zinc-blende ZnSe [F-43m], aluminum on the zinc site (AlZn), charge +1, Td symmetry
functional: r2SCAN meta-GGA
⟨d(Al–Se)⟩ (defect Al, 4 neighbors, 64-site cell, 1 k-point): 2.412 Å
net μ_spin: 0 μB